Calculated properties

formula & symmetry & system & functional & remark & result \\
\hline
amorphous In-Ga-Zn oxide (In:Ga:Zn = 2:1:2) & - & Zn atom (bonded to 4 O; 2.53 Å from the defect) at two interstitial H from a split H2 (charge 0; as one H on metal and a hydroxyl; the metals nearest to either H are In at 1.9 Å, Zn at 2.4 Å, Zn at 2.4 Å, Zn at 2.5 Å and Zn at 2.5 Å) & HSE06 on r²SCAN geometries & such values missed their lab check; a learned potential made the glass & ⁶⁷Zn quadrupole coupling constant (C_Q) 21.5 MHz \\
ordered inverse spinel Zn$_{2}$SnO$_{4}$ & P4$_{1}$22 & K atom occupying a Zn lattice site, on the 4c site with 4 O neighbours at a mean 1.99 Å & HSE06 & a lower state may be missing; a further charge may be stable; not checked against measurements & most positive thermodynamically stable charge state 1 e; lower end of the stable charge-state range -1 e \\
gaseous WCl4(OH) & - & name: tetrachloro(hydroxo)tungsten & binary-encounter-Bethe (BEB) theory on G0W0 levels//ωB97X-D3(BJ) & not checked against measurements & peak electron-impact total ionization cross section (TICS) 20.4 Å²; electron energy at the peak of the ionisation cross section 72 eV \\
uncoated wurtzite-phase ZnO (10$\bar{1}$0) & - & ordered monolayer of the phosphonic acid C11H23O3P (R-PO(OH)2 → RPO3H* + H*, R = undec-10-enyl, H* on a surface anion) & rev-vdW-DF2 & this kind of calculation missed its lab check; at one density or more, a proton has passed between the heads, so the equation gives their average form; at one density or more, protons moved, so the layer isn't quite the equation's product & molecular areal density of lowest energy per molecule (candidates 2.39, 2.98 and 3.98) 2.98 molecules/nm² \\